First-principles data

A (001) slab of CaInF₆ in Fm3̄m (8.6 Å thick layer) was studied in DFT-HSE06, where its work function equals 11.21 eV.
Within HLE17, a 2D form of Cu₂CrSe₄ in I4̄2m (1 monolayer) is found to have an electron affinity of 6.40 eV.
A 2D form of GeBi₂Se₄ in R3̄m (2-layer-thick film) was studied in DFT (LDA), where its electron affinity equals 5.15 eV.
Within PET-MAD-S 1.6 (machine-learned potential), ordered Ba₀.₇₅Ca₀.₂₅Te₀.₅Se₀.₅ in Cmmm is found to have a formation energy of -2.17 eV/atom.
CaTl2Br4 in C2/m was studied in DFT-PBEsol, where its volume equals 33.2 Å³/atom.
Ir2AlInO8 in P-1 was studied in MACE-MPA-0 (machine-learned potential), where its formation energy equals -1.48 eV/atom.
Within DFT-HSE06, the neutral rhodium vacancy in CuRhSiS₄ in Imma (periodic cell with 56 atoms) is found to have a computed widest gap near the Fermi level of 1.371 eV and a computed gap between filled and empty levels of 0.000 eV.
Within r2SCAN+rVV10, Co₆Fe₃Al₂In in Immm is found to have a formation energy of -0.25 eV/atom.
Within MACE-MPA-0 (machine-learned potential), the neutral oxygen vacancy (site 1 of 8) in ordered Hf₀.₅Ti₀.₅NbO₄ in Pm (24-atom cell, chemical potentials of the pure elements) (remark: doubtful: it relaxed to a cell whose proportions differ from the given one's by over 8%) is found to have a formation energy of 5.46 eV.
Within HSE12s, a (101) slab of Nb₅Mo₄Cu in P4/mmm (9.4 Å thick layer) (remark: doubtful: it includes the strain energy of another functional's geometry) is found to have a surface energy of 3.06 J/m2.
Within DFT-PBEsol, V₃AgS₆ in R3̄ is found to have an elastic constant C33 of 63.06 GPa, an elastic constant C44 of 4.26 GPa and a Poisson's ratio (Hill average) of 0.341.
Within WC, a (100) slab of Pd₂NiF₈ in C2/m (13.4 Å thick layer) (remark: not the ground state) is found to have a density of states within about 0.2 eV of the Fermi level of 0.485 states/eV per atom, a spin polarisation near the Fermi level of -39.14 % and a largest spin moment on one atom of 1.559 μB.
A (101̄1) slab of Ni₃Sn₂ in R3̄m (17.6 Å thick layer) was studied in r2SCAN+rVV10, where its density of states within about 0.2 eV of the Fermi level equals 0.641 states/eV per atom.
Within DFT-PBEsol, a (100) slab of Fe₂Zr₂CSi₂ in C2/m (7.9 Å thick layer) is found to have a mean distance to the nearest neighbour of 2.076 Å, a distance between the film's outermost nuclei of 7.122 Å and a shortest distance between two atoms of 1.728 Å.
The neutral bismuth vacancy (site 1 of 2) in NaRuBi₂O₆ in R3 (periodic cell with 30 atoms) was studied in MS0, where its density of states within about 0.4 eV of the Fermi level equals 0.480 states/eV per atom.
Within r2SCAN+SOC, a (112̄0) slab of TiNb₂Ru₃ in P3̄m1 (8.8 Å thick layer) is found to have a computed band gap of 0.00 eV.
The neutral sodium vacancy (site 2 of 2) in Na₂MnSnSe₄ in I4̄ (periodic cell with 32 atoms) was studied in DD-r2SCANH, where its computed widest gap near the Fermi level equals 2.139 eV, its net spin moment of the cell equals 1 μB and its largest spin moment on one atom equals 4.485 μB.
Within DFT-HSE06, an antimony-for-tellurium substitution (site 3 of 4) in Cd₆SSeTe₄ in P3m1 (substitution level 1/12) (remark: doubtful) is found to have a computed widest gap near the Fermi level of 0.686 eV, a net spin moment of the cell of 0.000 μB and a largest spin moment on one atom of 0.000 μB.
Within HSE12s, MnPdTe in R3m is found to have a largest spin moment on one atom of 4.617 μB.
A (010) slab of Mn₂GeO₄ (t ≈ 14 Å, outermost Mn atoms replaced with Co) was studied in DFT-r2SCAN, where its ionization potential equals 4.80 eV.
MgCd₂Zn₄Te₇ in R3m was studied in DFT-HSE06, where its computed widest gap near the Fermi level equals 1.744 eV and its computed gap between filled and empty levels equals 1.744 eV.
Within DFT-HSE06, a (110) slab of RhCu₄Al₅ in P4/m (18.6 Å thick layer) is found to have a density of states within about 0.2 eV of the Fermi level of 0.219 states/eV per atom.
A (110) slab of Ca₂ZnGa₆ in C2/m (15.1 Å thick layer) was studied in WC, where its computed band gap equals 0.00 eV.
The (110) surface of TiNbCN in I41md (6.1 Å film) was studied in BEEF-vdW, where its density of states within about 0.2 eV of the Fermi level equals 0.477 states/eV per atom.
SrH2PbO2Br2 in Cm was studied in DFT-PBEsol, where its formation energy equals -1.63 eV/atom.
Within DFT (LDA), a nickel-for-aluminum substitution in TiMo₂Al in F4̄3m (substitution level 1/16) is found to have a density of states within about 0.4 eV of the Fermi level of 0.845 states/eV per atom.
Within DFT-HSE06, a (010) slab of K₂N₂Cl in C2/m (10.5 Å thick layer) (remark: doubtful: it includes the strain energy of another functional's geometry) is found to have a surface energy of 0.23 J/m2.
ordered Hg₀.₂₅Zn₀.₇₅S in Pmn2₁ was studied in DFT-HSE06, where its computed widest gap near the Fermi level equals 2.391 eV and its computed gap between filled and empty levels equals 2.391 eV.
Within DFT-HSE06, a (100) slab of Mg₂InBi in Pmmn (13.3 Å thick layer) is found to have a computed band gap of 0.00 eV.
Within DFT-HSE06, a (100) slab of PdTe₅ in P2/m (10.2 Å thick layer) (remark: doubtful: it includes the strain energy of another functional's geometry) is found to have a surface energy of 0.26 J/m2.
Within DFT-PBEsol, Sc₃RhIn₃Sn₂ in P6̄2m is found to have a formation energy of -0.58 eV/atom.
Within PET-OMat-S+D3(BJ) (machine-learned potential), a sheet of TaTe4I in P-1 (2 layers) is found to have a cleavage energy of 0.39 J/m2.